clean Ge(100)-p(2×2) surface with asymmetric dimers, surface Ge atom (bonded to 3 Ge, and to F of the adsorbate; 0.5 Å below the adsorbate-free surface's top heavy atom; one of 2 alike) beside the adsorbed product of the step WF5* → WF4* + F* (earlier: WF6 dissociates at its bond to F), coverage 0.78 per nm² / r2SCAN on r2SCAN+rVV10 geometries (remark: the product may have lower forms; less sure, as electrons probably drifted into a level that the hole pulls down) / Bader charge on Ge in the core-hole state, including the charge of the hole: 0.43 e